Computed values

PdB (palladium boride) [I4_1/amd] by PBEsol (remark: doubtful: the cell is unstable against strain in DFT) -> elastic constant C11 278.3 GPa, elastic constant C12 185.2 GPa, elastic constant C13 230.5 GPa, elastic constant C33 376.8 GPa, elastic constant C44 -46.16 GPa
PdTi [Pm-3m], at 16 GPa by EAM (force field) -> elastic constant C11 215.7 GPa, elastic constant C12 216.6 GPa, elastic constant C44 107.9 GPa
Ti-Zr-Bi compound TiZrBi [P4/nmm] by r²SCAN (remark: doubtful: the cell is unstable against strain in DFT) -> elastic constant C11 86.24 GPa, elastic constant C12 91.35 GPa, elastic constant C13 69.10 GPa, elastic constant C33 207.2 GPa, elastic constant C44 -65.17 GPa
KHBr2 [R-3m] by PET-OMat-S+D3(BJ) (machine-learned potential) -> elastic constant C11 11.39 GPa, elastic constant C12 9.09 GPa, elastic constant C13 10.40 GPa, elastic constant C33 22.26 GPa, elastic constant C44 0.15 GPa
IrI3 (iridium iodide) [P-31m] by r2SCAN+rVV10 -> elastic constant C11 65.74 GPa, elastic constant C12 20.81 GPa, elastic constant C13 5.11 GPa, elastic constant C33 20.74 GPa, elastic constant C44 0.16 GPa
bcc Pt by r²SCAN (remark: doubtful: the cell is unstable against strain in DFT) -> elastic constant C11 197.9 GPa, elastic constant C12 290.9 GPa, elastic constant C44 149.6 GPa
In2AlB2N5 [R3m] by PET-OMat-S (machine-learned potential) -> elastic constant C11 -1752 GPa, elastic constant C12 2108 GPa, elastic constant C13 100.9 GPa, elastic constant C33 492.4 GPa, elastic constant C44 -30.42 GPa
Zn-Bi compound ZnBi2 [P6/mmm] by SevenNet-0 (machine-learned potential) (remark: doubtful: it relaxed to a cell whose proportions differ from the given one's by over 8%) -> elastic constant C11 27.55 GPa, elastic constant C12 44.58 GPa, elastic constant C13 30.01 GPa, elastic constant C33 103.7 GPa, elastic constant C44 -1.00 GPa
Sc-Pt-Cd compound ScPt2Cd [Fm-3m] by r²SCAN (remark: doubtful: the cell is unstable against strain in DFT) -> elastic constant C11 130.7 GPa, elastic constant C12 162.9 GPa, elastic constant C44 74.12 GPa
Hf4Nb4Mo [I4/mmm] by PET-OMat-S (machine-learned potential) -> elastic constant C11 173.9 GPa, elastic constant C12 90.55 GPa, elastic constant C13 89.74 GPa, elastic constant C33 189.1 GPa, elastic constant C44 6.53 GPa
IrCo3Ni4Ge4 (iridium cobalt nickel germanide) [P3m1] by MACE-MPA-0 (machine-learned potential) -> elastic constant C11 245.8 GPa, elastic constant C12 207.2 GPa, elastic constant C13 122.3 GPa, elastic constant C33 181.0 GPa, elastic constant C44 27.20 GPa
Ca-Ag-Ga compound Ca3Ag2Ga [P4/mmm] by r²SCAN (remark: doubtful) -> elastic constant C11 51.22 GPa, elastic constant C12 38.29 GPa, elastic constant C33 61.61 GPa
KIn3As2Se2 [P-4m2] by r²SCAN (remark: doubtful: the cell is unstable against strain in DFT) -> elastic constant C11 71.64 GPa, elastic constant C12 12.92 GPa, elastic constant C13 29.50 GPa, elastic constant C33 63.71 GPa, elastic constant C44 -20.56 GPa
Li-Sc-Pd-Ni compound LiScPdNi [F-43m], lattice parameters set to MgScPdNi values by PBEsol (remark: doubtful: differences from other cells or methods may come from unequal k-meshes, smearings or other settings) -> elastic constant C11 58.20 GPa, elastic constant C12 76.24 GPa, elastic constant C44 36.38 GPa
AgBSi4N4 [P-43m] by PET-OMAD-S (machine-learned potential) (remark: doubtful: the cell is unstable against strain in DFT) -> elastic constant C11 33.04 GPa, elastic constant C12 34.33 GPa, elastic constant C44 -1.54 GPa
Ta3Pt3Cu4 [P3m1] by EAM (force field) -> elastic constant C11 211.4 GPa, elastic constant C12 228.1 GPa, elastic constant C13 96.93 GPa, elastic constant C33 227.4 GPa, elastic constant C44 25.26 GPa